1. Sn2SeTe, sheet: DFT (PBEsol) theoretical E_g^dir 0.565 eV
2. Cu3TeS3Cl (R3m), ε_biax = +2% in the (0001) plane: B3PW91 theoretical E_g^dir 1.876 eV